First-principles data

crystal  space group  system  functional  remark  density of states within about 0.2 eV of the Fermi energy [states/eV per atom]
TiRu3P2 (0 1 0)  Pmc21, orthorhombic  thickness t = 20.4 Å  rMS-RPBEl  doubtful: the average over energy may be far from the value at the Fermi level itself, and can even change the other way  0.365
CaIrP (0 0 1)  P213, cubic  thickness t = 6.1 Å  DFT-HSE06  -  0.444